First-principles data

Within r²SCAN, Y<sub>2</sub>Zn<sub>5</sub>Ga (Cmcm) is found to have a mean Y Bader volume of 16.4 Å3, a mean Zn Bader volume of 18.0 Å3 and a mean Ga Bader volume of 25.3 Å3. Within r²SCAN, Nb<sub>4</sub>W<sub>2</sub>Ge<sub>3</sub>C<sub>3</sub> (C2/c) is found to have a mean Nb Bader volume of 12.8 Å3, a mean W Bader volume of 14.0 Å3, a mean Ge Bader volume of 18.7 Å3 and a mean C Bader volume of 10.8 Å3.